Within r²SCAN, Sc4Ni2RuGa (No. 166) is found to have an electrons per atom (filled shells, Ga 4s) of 1.3, a band centre from the Fermi level (filled shells, Ga 4s) of -6.68 eV, an electrons per atom (filled shells, Ga 4p) of 2.8 and a band centre from the Fermi level (filled shells, Ga 4p) of -2.33 eV.

Within r²SCAN, SrCa4Rh (No. 71) is found to have an electrons per atom (filled shells, Rh 4d) of 9.0 and a band centre from the Fermi level (filled shells, Rh 4d) of -1.98 eV.

K8NbPbAs5 (No. 15) was studied in r2SCAN+rVV10, where its electrons per atom (filled shells, As 4s) equals 1.7, its band centre from the valence band top (filled shells, As 4s) equals -9.42 eV, its electrons per atom (filled shells, As 4p) equals 4.3 and its band centre from the valence band top (filled shells, As 4p) equals -1.21 eV.

Within r²SCAN, Fe3GaAs (No. 187) is found to have an electrons per atom (filled shells, Fe 3d) of 6.8, a band centre from the Fermi level (filled shells, Fe 3d) of -2.74 eV, an electrons per atom (filled shells, Ga 4s) of 1.3, a band centre from the Fermi level (filled shells, Ga 4s) of -7.44 eV, an electrons per atom (filled shells, Ga 4p) of 2.5 and a band centre from the Fermi level (filled shells, Ga 4p) of -3.90 eV.

Rb6Au2S (No. 58) was studied in r²SCAN, where its electrons per atom (filled shells, Rb 4p) equals 6.0, its band centre from the Fermi level (filled shells, Rb 4p) equals -12.96 eV, its electrons per atom (filled shells, Au 5d) equals 9.9, its band centre from the Fermi level (filled shells, Au 5d) equals -4.02 eV, its electrons per atom (filled shells, S 3p) equals 5.4 and its band centre from the Fermi level (filled shells, S 3p) equals -2.11 eV.

Within r²SCAN, LaMg2SnGe (No. 107) is found to have an electrons per atom (filled shells, La 5d) of 2.3, a band centre from the Fermi level (filled shells, La 5d) of -1.99 eV, an electrons per atom (filled shells, La 4f) of 0.2, a band centre from the Fermi level (filled shells, La 4f) of -1.24 eV, an electrons per atom (filled shells, Sn 5s) of 1.5 and a band centre from the Fermi level (filled shells, Sn 5s) of -7.60 eV.

C21H16N2O (No. 9) was studied in r2SCAN+rVV10, where its electrons per atom (filled shells, N 2p) equals 3.6 and its band centre from the valence band top (filled shells, N 2p) equals -6.39 eV.

EuMoF6 (No. 148) was studied in r2SCAN+U, where its electrons per atom (filled shells, Eu 5d) equals 0.8, its band centre from the Fermi level (filled shells, Eu 5d) equals -5.15 eV, its electrons per atom (filled shells, Eu 4f) equals 6.3, its band centre from the Fermi level (filled shells, Eu 4f) equals -1.10 eV, its electrons per atom (filled shells, Mo 4d) equals 3.7 and its band centre from the Fermi level (filled shells, Mo 4d) equals -2.96 eV.

CoPuF6 (No. 148) was studied in r2SCAN+U, where its electrons per atom (filled shells, Co 3d) equals 7.1, its band centre from the valence band top (filled shells, Co 3d) equals -2.09 eV, its electrons per atom (filled shells, Pu 6d) equals 1.1, its band centre from the valence band top (filled shells, Pu 6d) equals -4.52 eV, its electrons per atom (filled shells, Pu 5f) equals 4.6 and its band centre from the valence band top (filled shells, Pu 5f) equals -1.83 eV.

SnSb3Te6 (Cm) was studied in r2SCAN+rVV10, where its electrons per atom (filled shells, Te 5s) equals 1.9, its band centre from the Fermi level (filled shells, Te 5s) equals -11.14 eV, its electrons per atom (filled shells, Te 5p) equals 4.2 and its band centre from the Fermi level (filled shells, Te 5p) equals -2.64 eV.

Within r2SCAN+rVV10, C7H3NO4Zn (No. 33) is found to have an electrons per atom (filled shells, N 2p) of 3.7, a band centre from the valence band top (filled shells, N 2p) of -4.59 eV, an electrons per atom (filled shells, H 1s) of 0.7 and a band centre from the valence band top (filled shells, H 1s) of -5.80 eV.

Li2C2N8·2H2O (No. 2) was studied in r2SCAN+rVV10, where its electrons per atom (filled shells, C 2p) equals 2.5, its band centre from the valence band top (filled shells, C 2p) equals -5.66 eV, its electrons per atom (filled shells, O 2p) equals 5.1, its band centre from the valence band top (filled shells, O 2p) equals -3.53 eV, its electrons per atom (filled shells, N 2p) equals 3.4 and its band centre from the valence band top (filled shells, N 2p) equals -3.48 eV.

LaYPd6 (No. 123) was studied in r²SCAN, where its electrons per atom (filled shells, La 5d) equals 2.2, its band centre from the Fermi level (filled shells, La 5d) equals -2.93 eV, its electrons per atom (filled shells, La 4f) equals 0.3, its band centre from the Fermi level (filled shells, La 4f) equals -2.41 eV, its electrons per atom (filled shells, Y 4d) equals 1.9 and its band centre from the Fermi level (filled shells, Y 4d) equals -2.82 eV.

one-dimensional long-period superstructure PdCu3 (No. 123) was studied in r²SCAN, where its electrons per atom (filled shells, Pd 4d) equals 9.5, its band centre from the Fermi level (filled shells, Pd 4d) equals -3.04 eV, its electrons per atom (filled shells, Cu 3d) equals 9.8 and its band centre from the Fermi level (filled shells, Cu 3d) equals -2.54 eV.

VNi9In2 (No. 123) was studied in r²SCAN, where its electrons per atom (filled shells, In 5p) equals 2.5 and its band centre from the Fermi level (filled shells, In 5p) equals -4.06 eV.

CdSnP14 (No. 62) was studied in r²SCAN, where its electrons per atom (filled shells, Cd 4d) equals 10, its band centre from the valence band top (filled shells, Cd 4d) equals -8.58 eV, its electrons per atom (filled shells, Sn 5s) equals 1.8, its band centre from the valence band top (filled shells, Sn 5s) equals -5.39 eV, its electrons per atom (filled shells, Sn 5p) equals 2.0 and its band centre from the valence band top (filled shells, Sn 5p) equals -2.79 eV.

Within r2SCAN+U+rVV10, CeFeI6 (No. 162) is found to have an electrons per atom (filled shells, Ce 5d) of 2.2, an electrons per atom (filled shells, Ce 4f) of 1.1, a band centre from the valence band top (filled shells, Ce 4f) of -0.79 eV, an electrons per atom (filled shells, Fe 3d) of 6.3, a band centre from the valence band top (filled shells, Fe 3d) of -4.28 eV and an electrons per atom (filled shells, I 5p) of 5.2.

chalcopyrite lithium indium diselenide (No. 122) was studied in r2SCAN+rVV10, where its electrons per atom (filled shells, In 5s) equals 1.0, its band centre from the valence band top (filled shells, In 5s) equals -5.48 eV, its electrons per atom (filled shells, In 5p) equals 1.6, its electrons per atom (filled shells, Se 4p) equals 4.8 and its band centre from the valence band top (filled shells, Se 4p) equals -1.60 eV.

Within r²SCAN, CeZnGa (No. 194) is found to have an electrons per atom (filled shells, Ga 4s) of 1.3, a band centre from the Fermi level (filled shells, Ga 4s) of -6.23 eV, an electrons per atom (filled shells, Ga 4p) of 2.7 and a band centre from the Fermi level (filled shells, Ga 4p) of -1.71 eV.

Within r2SCAN+rVV10, La2SnSe4 (No. 12) is found to have an electrons per atom (filled shells, Se 4p) of 4.6 and a band centre from the valence band top (filled shells, Se 4p) of -2.16 eV.

Within r²SCAN, K4InO3 (No. 2) is found to have an electrons per atom (filled shells, K 3p) of 5.9, a band centre from the valence band top (filled shells, K 3p) of -13.76 eV, an electrons per atom (filled shells, In 5s) of 0.8, a band centre from the valence band top (filled shells, In 5s) of -4.39 eV, an electrons per atom (filled shells, In 5p) of 1.1 and a band centre from the valence band top (filled shells, In 5p) of -2.04 eV.

SrCa2Al6 (No. 191) was studied in r²SCAN, where its electrons per atom (filled shells, Al 3p) equals 2.6 and its band centre from the Fermi level (filled shells, Al 3p) equals -2.32 eV.

Within r²SCAN, BaCa2F7 (No. 12) is found to have an electrons per atom (filled shells, Ba 5p) of 5.9, a band centre from the valence band top (filled shells, Ba 5p) of -8.24 eV, an electrons per atom (filled shells, F 2p) of 5.7 and a band centre from the valence band top (filled shells, F 2p) of -1.32 eV.

Ga2HfF6 (P-3m1) was studied in r2SCAN+rVV10, where its electrons per atom (filled shells, F 2p) equals 5.5 and its band centre from the valence band top (filled shells, F 2p) equals -5.97 eV.